PBEsol gives Ta substituting for W (site 2 of 2) in WN (P63/mmc) (1 in 16) a density of states within about 0.4 eV of the Fermi level of 0.336 states/eV per atom.

PBEsol gives ferroelectric orthorhombic ZrO2 (remark: doubtful: it includes the strain energy of another functional's geometry) a formation energy of -3.51 eV per atom. In experiments on ZrO2 (α, monoclinic, P21/c), the formation enthalpy is -263.04 kcal/mol, or -3.8022 eV/atom (single crystal, 298.15 K).

PBE gives a neutral Pb-on-Ag antisite (3-fold site) in Ag5Pb2O6 (P-31m) (26-atom cell, from the pure elements) (remark: doubtful: it includes the strain energy of another functional's geometry) a formation energy of -0.33 eV.

PBEsol gives a neutral Ti vacancy in Ti (Fm-3m) (27-atom cell) a mean outward shift of the defect site's first shell of neighbours of 0.044 Å and a largest shift of a host atom of 0.044 Å.